{"formula": "low quartz (silica)", "case": "C_O, charge +2, C1 symmetry, local vibrational mode: the only one found about its light atoms, mainly a stretch of O-C", "xc": "DFT (r2SCAN)", "remark": "further local modes may be missing", "fraction of the mode's kinetic energy localized on the defect's C atom": 0.58, "mode kinetic energy fraction on O at 1.27 Å from the defect's C": 0.39, "polar angle θ of the displacement relative to c (defect C) [deg]": 35}
{"formula": "silicon (Si)", "case": "C_i-Ga_Si associate, charge -1, Cs symmetry, local vibrational mode: the 3rd highest of 3, mostly of atoms other than the defect's C", "xc": "DFT (r2SCAN)", "remark": "less sure, as it changed much in a smaller cell", "fractional contribution to the mode kinetic energy from a Si neighbour 1.81 Å away from the C of the defect": 0.25, "fractional contribution to the mode kinetic energy from a Si neighbour 1.78 Å away from the C of the defect": 0.23, "fractional contribution to the mode kinetic energy from a Si neighbour 1.75 Å away from the C of the defect": 0.11}
{"formula": "β-silicon nitride", "case": "H_i-C_Si associate, charge -1, Cs symmetry, local vibrational mode: the 2nd highest of 4 found about its light atoms, a bend or wag of H across its bond to C", "xc": "DFT (r2SCAN)", "remark": "the defect has a further local mode, which wasn't calculated", "fraction of the mode's kinetic energy localized on the defect's H atom": 0.92, "fraction of the mode's kinetic energy localized on the defect's C atom": 0.03, "mode kinetic energy fraction on N at 1.48 Å from the defect's C": 0.03, "polar angle θ of the displacement relative to c (defect H) [deg]": 90}
{"formula": "monoclinic hafnium oxide", "case": "H_i-Va_O associate, charge -2, at a 4-fold site of O, C1 symmetry, local vibrational mode: the 2nd highest of 3", "xc": "DFT (r2SCAN)", "fraction of the mode's kinetic energy localized on the defect's H atom": 0.96, "mode kinetic energy fraction on O at 2.23 Å from the defect's H": 0.02}
{"formula": "4H-SiC", "sg": "P63mc", "case": "Mg on Si's site, 4H polytype, charge -2, C3v symmetry, local vibrational mode: the 2nd highest of 4, mostly of atoms other than the defect's Mg, 2-fold degenerate, in a phonon gap", "xc": "DFT (r2SCAN)", "largest single-atom fractional contribution to the mode kinetic energy among the 3 C neighbors 2.08 Å away from the Mg of the defect": 0.25, "fractional contribution to the mode kinetic energy from a C neighbour 2.09 Å away from the Mg of the defect": 0.13, "fraction of the mode's kinetic energy on a C atom 2.08 Å from the defect's Mg atom (2nd largest fraction among 3 such atoms)": 0.11, "fraction of the mode's kinetic energy on a C atom 2.08 Å from the defect's Mg atom (3rd largest fraction among 3 such atoms)": 0.08, "fraction of the mode's kinetic energy localized on the defect's Mg atom": 0.04}